DFT results

compound; symmetry; case; theory; result
monoclinic Tc2Zr2C3; C2/m; -; DFT-PBEsol; average volume per atom 12.5 A^3/atom
rhombohedral ordered K2SnSbBr0.5Cl0.5; R3m; temperature: 600, bands: hse06, carriers: electrons, doping: 19; r2SCAN's bands fitted to HSE06's (with spin-orbit coupling); HSE06 band gap of the underlying bands, including spin–orbit coupling 1.53 eV
rhombohedral AlMg2B4O (0001) surface; R-3m; -; DFT (r2SCAN); surface energy 0.89 J/m2
orthorhombic AuDySrSe3; Pnma; -; r2SCAN+rVV10; average volume per atom 24.9 A^3/atom
orthorhombic Sn2HfO6 (110) surface; Pnnm; -; DFT (r2SCAN); surface energy 1.62 J/m2
monoclinic sodium cuprate(III); C2/m; temperature: 300; r2SCAN+U; phonon thermal conductivity in the c direction at 300 K from the BTE with r2SCAN+U force constants 7.42 W/m-K
tetragonal BiLiGeS4 (100) surface; P4/nnc; -; r2SCAN+rVV10; E_vac − E_VBM 6.66 eV
orthorhombic SnPtO4; Cmmm; -; DFT (r2SCAN); B0 227 GPa
tetragonal ZnNb3Zr; P4mm; -; DFT-PBEsol; heat of formation -0.09 eV per atom
ZnWN2; P3m1; temperature: 300; DFT (r2SCAN); "τ_4ph⁻¹/τ_tot⁻¹ for heat-carrying modes (r2SCAN-BTE, T = 300 K) 9.2 %; mean free path above which phonons carry half of the heat at 300 K (Boltzmann transport, r²SCAN) 41.4 nm"
tetragonal Hf2Be3O7; P-42_1m; -; DFT (r2SCAN); average volume per atom 9.0 A^3/atom
orthorhombic Pt3Ge2Te; Pnma; -; r2SCAN+rVV10; "crystallographic density Dx 12.63 g/cc; E_hull (compound itself excluded from the hull) 129 meV atom⁻¹; cohesive energy per atom 5.13 eV per atom"